First-principles data

We ran r2SCAN+rVV10 with HSE06 band edges on CuTe (001) on Ge2ON2 (110) (remark: this method failed a lab check: a barrier's change between two metals on one substrate) and found that its electron barrier is 2.26 eV and its hole barrier is 2.20 eV.

When 4H-SiC covered by amorphous Ge2Sc2O7 is calculated with r2SCAN with hybrid band edges (remark: a learned potential made the glass; this method failed a lab check: barrier for electrons), the electron barrier is 0.291 eV.

When a TiC (100) contact to 1L-MoSe2 is calculated with r2SCAN+rVV10 with HSE06 band edges (remark: this method failed a lab check: a barrier's change between two contacts, against spectra), the electron barrier is 0.746 eV and the hole barrier is 1.06 eV.

We ran r2SCAN+rVV10 with HSE06 band edges on Al (110) on KO (111) (remark: this method failed a lab check: a barrier's change between two metals on one substrate) and found that its electron barrier is 3.26 eV and its hole barrier is 0.981 eV.

When Fm-3m YB12(110) on F-43m ZnS(110) is calculated with r2SCAN+rVV10 with HSE06 band edges (remark: this method failed a lab check: a barrier's change between two metals on one substrate), the electron barrier is 0.534 eV and the hole barrier is 2.87 eV.

When TaMoN (001) on ZnTe (100) is calculated with r2SCAN+rVV10 with HSE06 band edges (remark: this method failed a lab check: a barrier's change between two metals on one substrate), the electron barrier is 0.486 eV and the hole barrier is 1.55 eV.

When a Cd/InAlAs2 (110) stack is calculated with r2SCAN with HSE06 band edges (remark: this method failed a lab check: a barrier's change between two contacts on one III–V crystal; this method failed a lab check: a barrier's change between two nitrides or other such compounds on Si or Ge), the electron barrier is 0.741 eV and the hole barrier is 0.619 eV.

We ran r2SCAN+rVV10 with HSE06 band edges on Au (111) on CaAl4O7 (100), coincidence cell 2 (remark: this method failed a lab check: a barrier's change between two metals on one substrate) and found that its electron barrier is 3.22 eV and its hole barrier is 2.65 eV.